Computed values

r2SCAN+rVV10 predicts that SiO₂ (amorphous, OH-terminated, rearranged) with F substituted for OH at an areal density of 4.1 nm⁻² (in-plane supercell area: 1.45 nm2) (remark: a rebuilt layer, which a real surface needn't reach; from a provisional projection; one patch of a glass that a learned potential made) has a mean F-Si ICOHP (added F bonded to 1 Si) of -9.22 eV and a mean F-Si bond order ICOBI (added F bonded to 1 Si) of 0.69.